[MACE-MPA-0 (machine-learned potential)] Mn2MgF6 in No. 148: bulk modulus = 43 GPa
[PET-MAD-S 1.6 (machine-learned potential)] In3Tl5C6 in No. 6: bulk modulus = 82 GPa
[DFT (PBEsol)] Al2S2Se in No. 109: bulk modulus = 29 GPa
[DFT (PBEsol)] YInS2 in R3m: bulk modulus = 46 GPa
[r2SCAN meta-GGA] Ti2MgO4 in No. 63: bulk modulus = 208 GPa
[PET-OMat-S (machine-learned potential)] Ni2Co5 in No. 12: bulk modulus = 171 GPa
[PET-OMat-S (machine-learned potential)] Mg2STe in I-42d: bulk modulus = 45 GPa
[PET-MAD-S 1.6+D3(BJ) (machine-learned potential)] GaCuZnBeS4 in No. 82: bulk modulus = 86 GPa
[r2SCAN meta-GGA] TiSi in C2/c: bulk modulus = 154 GPa
[r2SCAN meta-GGA] gittinsite (ZrCaSi2O7): bulk modulus = 148 GPa
[DFT (PBEsol)] Ga2CuPdBa in No. 129: bulk modulus = 60 GPa
[MACE-MPA-0 (machine-learned potential)] Zn3Co2Hf3 in No. 189: bulk modulus = 122 GPa
[PET-OMat-S+D3(BJ) (machine-learned potential)] ordered AuBr0.5I0.5 in No. 101: bulk modulus = 18 GPa
[DFT (PBEsol)] Bi2Ca2RbCs in No. 99: bulk modulus = 17 GPa
[PET-MAD-S 1.6 (machine-learned potential)] AlSc4Mg3 in No. 123: bulk modulus = 55 GPa
[PET-MAD-S 1.6 (machine-learned potential)] Cs2PbCl2At2 in I4/mmm: bulk modulus = 14 GPa
[r2SCAN meta-GGA] CoW2Mo3Ta6 in No. 71: bulk modulus = 244 GPa
[PET-MAD-S 1.6 (machine-learned potential)] ordered Ag2Al0.25Ga0.75 in No. 8: bulk modulus = 77 GPa
[HSE06 hybrid DFT] NiRhLa2B2N2 in No. 115: bulk modulus = 169 GPa
[EAM (force field)] MoTa5 in No. 12: bulk modulus = 201 GPa
[DFT (PBEsol)] zincblende BePo: bulk modulus = 52 GPa
[PET-OMAD-S (machine-learned potential)] SnRh4Ca4Si2GeN4 in No. 6: bulk modulus = 110 GPa
[PET-OMAD-S+D3(BJ) (machine-learned potential)] Te5S in P1: bulk modulus = 43 GPa
[SevenNet-0 (machine-learned potential)] BaLa2SnO6 in P21/c: bulk modulus = 93 GPa